Simulation summary

Compound	Space group	Theory	Modulus of rigidity (G) [GPa]	Tensile modulus [GPa]
MgGe$_{30}$TcTe$_{32}$	No. 8	r²SCAN+rVV10	28	69
TiV19O20	I4	r²SCAN+U	89	231
Cs$_{3}$SbO$_{3}$	No. 198	r²SCAN+rVV10	8	22
Ba4AgSc2O7Br2	I4mm	r²SCAN+rVV10	43	107
BeZnSe$_{2}$	No. 31	r²SCAN	40	100
IrN$_{4}$F$_{2}$	No. 88	r²SCAN+rVV10	9	23
AlBa$_{2}$TlS$_{4}$	No. 62	r²SCAN+rVV10	15	40
Mo3IrZn	Cmmm	r²SCAN	86	230
SnTiHf$_{2}$O$_{8}$	No. 3	r²SCAN	81	212
Sr$_{4}$Li$_{4}$Sb$_{3}$As	No. 194	r²SCAN	31	72
Sc$_{2}$BeTe$_{4}$	No. 62	r²SCAN+rVV10	27	69
NbCa$_{2}$O$_{4}$	No. 61	r²SCAN	52	138